DFT results

Within HSEsol, the hafnium platinum silicide HfPtSi (Pnma, #62) is found to have a calculated gap between the highest occupied and lowest unoccupied levels of 0.000 eV.